Simulation summary

[r²SCAN] tetragonal HgMg₂S₄Zn (I-42m): rms atomic displacement of magnesium per Cartesian direction at 298 K = 0.113 Å, rms atomic displacement of mercury per Cartesian direction at 298 K = 0.143 Å, rms atomic displacement of zinc per Cartesian direction at 298 K = 0.113 Å, rms atomic displacement of sulfur per Cartesian direction at 298 K = 0.106 Å
[r²SCAN+U+rVV10] hexagonal Cl₉Cs₃W₂ (P6₃/mmc): rms atomic displacement of cesium per Cartesian direction at 298 K = 0.156 Å, rms atomic displacement of tungsten per Cartesian direction at 298 K = 0.122 Å, rms atomic displacement of chlorine per Cartesian direction at 298 K = 0.148 Å
[r²SCAN+U] orthorhombic Mg₂MnO₄ (Cmmm): rms atomic displacement of magnesium per Cartesian direction at 298 K = 0.071 Å, rms atomic displacement of manganese per Cartesian direction at 298 K = 0.053 Å, rms atomic displacement of oxygen per Cartesian direction at 298 K = 0.065 Å
[r²SCAN] trigonal Ba₃N₄O₉Si₆ (P3): rms atomic displacement of barium per Cartesian direction at 298 K = 0.088 Å, rms atomic displacement of silicon per Cartesian direction at 298 K = 0.065 Å, rms atomic displacement of oxygen per Cartesian direction at 298 K = 0.093 Å, rms atomic displacement of nitrogen per Cartesian direction at 298 K = 0.078 Å
[r²SCAN+rVV10] monoclinic AsPSb₂Sr₆ (P2₁/c): rms atomic displacement of strontium per Cartesian direction at 298 K = 0.137 Å, rms atomic displacement of antimony per Cartesian direction at 298 K = 0.135 Å, rms atomic displacement of arsenic per Cartesian direction at 298 K = 0.109 Å, rms atomic displacement of phosphorus per Cartesian direction at 298 K = 0.108 Å
[r²SCAN+rVV10] orthorhombic As₄BaSr₂ (Fdd2): rms atomic displacement of barium per Cartesian direction at 298 K = 0.105 Å, rms atomic displacement of strontium per Cartesian direction at 298 K = 0.109 Å, rms atomic displacement of arsenic per Cartesian direction at 298 K = 0.107 Å
[r²SCAN+rVV10] Bi4SnSe7 (P-3m1): rms atomic displacement of bismuth per Cartesian direction at 298 K = 0.114 Å, rms atomic displacement of tin per Cartesian direction at 298 K = 0.121 Å, rms atomic displacement of selenium per Cartesian direction at 298 K = 0.106 Å
[r²SCAN+U] rhombohedral IrNi₂O₆Zn (R3): rms atomic displacement of zinc per Cartesian direction at 298 K = 0.082 Å, rms atomic displacement of nickel per Cartesian direction at 298 K = 0.066 Å, rms atomic displacement of iridium per Cartesian direction at 298 K = 0.055 Å, rms atomic displacement of oxygen per Cartesian direction at 298 K = 0.075 Å
[r²SCAN] monoclinic O₄PSm: rms atomic displacement of samarium per Cartesian direction at 298 K = 0.067 Å, rms atomic displacement of phosphorus per Cartesian direction at 298 K = 0.062 Å, rms atomic displacement of oxygen per Cartesian direction at 298 K = 0.086 Å
[r²SCAN] Ta4Fe4Si7 (I4/mmm): rms atomic displacement of tantalum per Cartesian direction at 298 K = 0.055 Å, rms atomic displacement of iron per Cartesian direction at 298 K = 0.055 Å, rms atomic displacement of silicon per Cartesian direction at 298 K = 0.064 Å
[r²SCAN] tetragonal CaF₈HfLi₂ (I-4): rms atomic displacement of lithium per Cartesian direction at 298 K = 0.115 Å, rms atomic displacement of calcium per Cartesian direction at 298 K = 0.086 Å, rms atomic displacement of hafnium per Cartesian direction at 298 K = 0.075 Å, rms atomic displacement of fluorine per Cartesian direction at 298 K = 0.107 Å
[r²SCAN] rhombohedral Cs₂I₆O₁₈Zr (R-3): rms atomic displacement of cesium per Cartesian direction at 298 K = 0.132 Å, rms atomic displacement of zirconium per Cartesian direction at 298 K = 0.098 Å, rms atomic displacement of iodine per Cartesian direction at 298 K = 0.105 Å, rms atomic displacement of oxygen per Cartesian direction at 298 K = 0.143 Å